Computed values

Calculations on SnPt2Se6 (P-31m) with rev-vdW-DF2 yield a formation energy of -0.37 eV per atom.
With HSE, we obtain for Ba4AuPTeS (Pm) a mean distance from Te to its 6 nearest neighbours of 3.462 Å.
Calculations on GeSi13 (R3m) with MACE-MPA-0 (machine-learned potential) yield a formation energy of 0.00 eV per atom.
With PET-OMat-S (machine-learned potential), we obtain for a magnesium silicide(311) slab (#225) (thickness t = 17.2 Å) a surface energy of 1.12 J/m².
With HSE, we obtain for a Sc$_2$Ni$_6$B(111) slab (#225) (thickness t = 8.6 Å) a work function of 4.32 eV.
Calculations on TaW$_4$Mo (#11) with rev-vdW-DF2 yield a density of states within about 0.4 eV of the Fermi level of 0.421 states/eV per atom.
With AM05, we obtain for the (11-20) surface of BaSr2Ca4 (P3m1) (6.0 Å film) a calculated band gap of 0.00 eV.
Calculations on the (11-20) surface of Ta2AlC (R3m) (9.2 Å film) with r2SCAN+D3(BJ)-ATM+SOC yield a density of states within about 0.2 eV of the Fermi level of 0.429 states/eV per atom.
With r²SCAN, we obtain for NaScP$_2$S$_6$ (#43) a lattice constant a of 8.273 Å, a lattice constant b of 11.27 Å and a lattice constant c of 21.77 Å.
With BLYP, we obtain for ScTeS (#63) a density of states within about 0.4 eV of the Fermi level of 0.316 states/eV per atom.
With r²SCAN, we obtain for Y2FeC2 (C2/m) a density of states within about 0.2 eV of the Fermi level of 0.444 states/eV per atom, a spin polarisation near the Fermi level of -35.56 % and a largest spin moment on one atom of 1.900 μB.
With r²SCAN, we obtain for the (010) surface of MgCd2Hg2Te5 (Imm2) (9.2 Å film) an ionization energy of 5.43 eV.
Calculations on CaCoC (#129) with r²SCAN yield a density of states within about 0.4 eV of the Fermi level of 0.392 states/eV per atom.
With r2SCAN+SOC, we obtain for BaZrIr (#129) a formation energy of -0.56 eV per atom.
With HSE, we obtain for a silver substitutional on gold in NiAs-type AuSn (Ag doping level: 12.5%) a density of states within about 0.4 eV of the Fermi level of 0.323 states/eV per atom.
With SCAN+rVV10, we obtain for PdPt$_5$AlIn (#71) a density of states within about 0.4 eV of the Fermi level of 0.574 states/eV per atom and an energy of mixing from Pd6AlIn and Pt6AlIn in the Fm-3m structure of -5.159 meV/atom.
Calculations on a Sc$_5$S$_2$(110) slab (#15) (thickness t = 11.0 Å) with HISS yield a calculated band gap of 0.00 eV.
Calculations on La$_4$ZrSc$_3$Bi$_2$Sb$_2$ (#5) with HSEsol yield a volume of 28.3 Å³ per atom.
With HISS, we obtain for VPt5Ni6 (Immm) a calculated band gap of 0.00 eV.
With PET-OMAD-S (machine-learned potential), we obtain for Ta$_2$TiSiC$_4$ (#156) an elastic constant C44 of 60.48 GPa, a Poisson's ratio (Hill average) of 0.326, a longitudinal speed of sound in a polycrystal of 6.159 km/s, a transverse speed of sound in a polycrystal of 3.128 km/s and an elastic Debye temperature of 446.0 K.
With GGA-PBEsol, we obtain for a manganese substitutional on lithium in LiCu$_3$TiTe$_4$ (#215) (1 out of 4) a net spin moment of the cell of 4 μB and a largest spin moment on one atom of 3.577 μB.
Calculations on a LaRh$_4$Sn$_6$(001) slab (#121) (thickness t = 14.4 Å) with BLYP yield a work function of 4.04 eV.
With r²SCAN, we obtain for ordered LiCl$_{0.5}$Br$_{0.5}$ (#122) a calculated widest gap near the Fermi level of 6.035 eV and a calculated gap between filled and empty levels of 6.035 eV.
Calculations on neutral cobalt on the platinum site in Co$_4$PtNi (#191) (36-site supercell, all Δμ = 0 relative to the elemental phases) with r²SCAN yield a formation energy of 0.70 eV.
With rMS-RPBEl, we obtain for an aluminum substitutional on cobalt (6-fold site) in Zr$_4$Co$_7$Ge$_6$ (#229) (1 out of 14) a density of states within about 0.4 eV of the Fermi level of 0.643 states/eV per atom.
With r²SCAN, we obtain for ZrVRh$_6$ (#123) a density of states within about 0.4 eV of the Fermi level of 0.728 states/eV per atom.
Calculations on an Ag$_4$Al$_3$(010) slab (#8) (thickness t = 5.9 Å) with vdW-DF-cx yield a work function of 4.03 eV.
Calculations on the (100) surface of Pd4AgSn (C2/m) (4.2 Å film) with r²SCAN yield a mean distance to the nearest neighbour of 2.702 Å, a distance between the film's outermost nuclei of 2.668 Å and a shortest distance between two atoms of 2.668 Å.
With rVV10, we obtain for ZrTaNbMoS$_8$ (#25) a bulk modulus of 50 GPa.
With r²SCAN, we obtain for ordered AlP$_{0.5}$As$_{0.5}$ (#115) a calculated widest gap near the Fermi level of 1.787 eV and a calculated gap between filled and empty levels of 1.787 eV.
With PET-OMat-S (machine-learned potential), we obtain for neutral aluminum on the arsenic site (site 1 of 4) in GaAl$_6$As$_7$ (#119) (28-site supercell, all Δμ = 0 relative to the elemental phases) a formation energy of 2.80 eV.
Calculations on a TiCu$_2$Ga(110) slab (#225) (thickness t = 4.2 Å) with HSE03 yield a density of states within about 0.2 eV of the Fermi level of 0.707 states/eV per atom.